DFT results

PBEsol run on Cd3ZnSe3Te [P3m1] finished: lowest optical-branch frequency at the BZ center (negative for an imaginary mode) = 27.28 cm-1, mean κ_lat (T = 300 K) = 6.136 W/mK, phonon thermal conductivity κph in the plane normal to c at 300 K = 6.385 W/mK, direction-averaged lattice contribution to the thermal conductivity at 300 K with every element isotopically pure = 6.254 W/mK
PET-OMAD-S (machine-learned potential) run on SrYAl4 [F-43m], (110) in-plane biaxial strain of +1% finished: lowest optical-branch frequency at the BZ center (negative for an imaginary mode) = 125.9 cm-1
HSE12 run on VMo3 [P4/mmm] finished: lowest optical-branch frequency at the BZ center (negative for an imaginary mode) = 186.9 cm-1
PET-MAD-S 1.6 (machine-learned potential) run on GaInAsSb [P3m1] finished: lowest optical-branch frequency at the BZ center (negative for an imaginary mode) = 26.46 cm-1
bond-order (force field) run on SC16 gallium arsenide [Pa-3], +2.25% (111) biaxial strain, out-of-plane dimension fixed finished: lowest optical-branch frequency at the BZ center (negative for an imaginary mode) = 86.63 cm-1
PBEsol run on molybdenum diarsenide (MoAs2) [C2/m], +4.5% uniaxial deformation along [001] finished: lowest optical-branch frequency at the BZ center (negative for an imaginary mode) = 126.4 cm-1
PET-MAD-S 1.6 (machine-learned potential) run on ScInTeS5 [P1] finished: lowest optical-branch frequency at the BZ center (negative for an imaginary mode) = 49.84 cm-1
PBEsol run on ZrAgZnIn [P4mm] finished: lowest optical-branch frequency at the BZ center (negative for an imaginary mode) = 85.89 cm-1
vdW-DF2 run on Na2InGaTe4 [I-42m] finished: lowest optical-branch frequency at the BZ center (negative for an imaginary mode) = 36.15 cm-1
PBEsol run on MgZnTe2 [P-4m2], -1.5% biaxial strain in the (001) plane finished: lowest optical-branch frequency at the BZ center (negative for an imaginary mode) = 37.41 cm-1, average ε∞ = 7.136, n_avg (long-wavelength limit, mean over directions) = 2.671, Δn (ne − no) = -0.032
r²SCAN run on cadmium oxide (CdO) [R3m] finished: lowest optical-branch frequency at the BZ center (negative for an imaginary mode) = 45.03 cm-1
PBEsol run on Zn2Cd3SeS4 [Cm] finished: lowest optical-branch frequency at the BZ center (negative for an imaginary mode) = 45.99 cm-1